Simulation summary

Formula; Symmetry; Case; Theory; Remark; Result
D019 Ti3Sn; P63/mmc; (10-11) surface, 3.4 Å film; r2SCAN; -; calculated band gap 0.00 eV
tetragonal VFeGa; No. 107; -; HSE06; -; calculated band gap 0.00 eV
hexagonal TaReSi; No. 189; (10-10)-oriented surface, 5.9 Å slab; r2SCAN; -; "mean distance to the nearest neighbour 2.517 Å; distance between the film's outermost nuclei 4.325 Å; shortest distance between two atoms 2.351 Å"
orthorhombic ordered Ta0.8Nb0.2W; No. 65; -; r2SCAN; doubtful; energy of mixing from Ta2W3 and Ta2Nb3 in the I4/mmm structure 9.395 meV/atom